trigonal LiNbO₃ / HSE06@PBE / computed band gap: 5.45 eV [experiment: optical gap 3.78 eV (single crystal, indirect, non-reduced crystal, optical absorption)]
In₃Al₃AsSb₅ (No. 25), biaxial ε_∥ = -1%, (001) plane / PBEsol / volume: 30.3 Å³ per atom
YScIn₂N₄ (No. 69) / PET-OMat-S (machine-learned potential) / shear modulus (Hill average): 90.89 GPa / Young's modulus (Hill average): 229.2 GPa / highest zone-centre vibration of the computed cell: 574.9 cm⁻¹ / energy relative to the Pmm2 order with 46% unlike pairs: 9.177 meV/atom / Poisson's ratio (Hill average): 0.261 / longitudinal speed of sound in a polycrystal: 6.508 km/s
Sc₃B₅N₈ (No. 156) / r2SCAN / density of states within about 0.4 eV of the Fermi level: 0.254 states/eV per atom
Li2Ba2Cd3Sn3 (Cm), -0.75% biaxial strain in the (100) plane / PET-OMAD-S (machine-learned potential) / energy relative to the unstrained cell: 0.368 meV/atom / mean in-plane stress, positive in tension: -0.317 GPa
ZrSiO₄ (No. 18) / PBEsol / lowest optical phonon at the zone centre (negative if imaginary): -103.1 cm⁻¹ / mean electronic relative permittivity: 4.718 / long-wavelength refractive index (mean over directions): 2.172 [experiment: ZrSiO4 (phase not stated): electronic permittivity 3.8 (from refractive index squared); ZrSiO4 (zircon, I41/amd): refractive index 1.93 (at 589 nm, single value listed)]
ScTaO₄ (No. 65), biaxial ε_∥ = -2.4%, (001) plane / PBE / lattice constant a: 6.559 Å / lattice constant b: 6.774 Å / lattice constant c: 3.184 Å / density: 6.806 g/cm³ / mean distance to the nearest neighbour: 1.996 Å / shortest distance from O to its first shell of neighbours: 1.944 Å
Li₄PCl (No. 166), biaxial ε_∥ = -4.5%, (0001) plane / PBEsol / energy relative to the unstrained cell: 20.74 meV/atom / mean in-plane stress, positive in tension: -4.267 GPa